DFT results

r²SCAN gives Al5PtPd2 (I4/mmm) a calculated VBM–CBM gap of 0.0 eV.
OFR2 gives MoCo4Ga3 (P4/mmm) a volume per atom of 12 A^3/atom.
HSE predicts that BaCaAl4O8 (Pm) (-2.25% biaxial strain in the (100) plane) (remark: doubtful: two programs disagree under PBEsol) has a strain energy per atom of 10.84 meV per atom.
HSE06+D3 predicts that C2N2 (Pbca) ((001) in-plane biaxial strain of +2%) has a lattice parameter along the a axis of 6.266 Å, a lattice parameter b of 7.313 Å, a length of lattice vector c of 6.241 Å, a mass density of 1.209 g/cm3, a ⟨d_NN⟩ of 1.153 Å and a distance from nitrogen to the closest atom in its first coordination shell of 1.153 Å.
mBEEF gives Ru5Ir2Si2Ge2 (P3m1) (remark: doubtful: it includes the strain energy of another functional's geometry) a formation energy from the elements of -0.1 eV/atom.
rev-vdW-DF2 predicts that TaMo3SSe7 (Pm) has an average DOS within approximately ±0.4 eV of the Fermi level of 0.327 states/eV per atom.
SCAN gives GaSiP (R3m) a volume per atom of 20 A^3/atom.
SevenNet-l3i5 (machine-learned potential) predicts that Sn3SiC (Cm) has a G_H of 14.82 GPa, a VRH-averaged elastic modulus E of 41.11 GPa, a ν_VRH of 0.387, a v_L (polycrystal) of 3.801 km/s, a polycrystalline shear wave velocity of 1.631 km/s and a Debye temperature from elastic constants of 191.2 K.